Calculated properties

We ran PBEsol at r²SCAN's lattice on P_{N}-V_{N} in hexagonal GaN (charge +3, Cs symmetry) and found that its interatomic distance d_P–Ga from the defect P, averaged over 4 adjacent Ga atoms is 2.220 Å.